Calculated properties

Within rigid-ion Morse (force field), Zr3TiO8 (space group P4/mmm) is found to have a volume of 10.8 Å³/atom.
1T-SnSSe (P = 1.5 GPa) was studied in PET-OMAD-S+D3(BJ) (machine-learned potential), where its volume equals 21.5 Å³/atom.
AZTS (Ag₂ZnSnS₄) (space group I-4) was studied in DFT-LDA, where its volume equals 21.6 Å³/atom.
ZrMoN₂ (space group P-6m2) was studied in SevenNet-0 (machine-learned potential), where its volume equals 13.1 Å³/atom.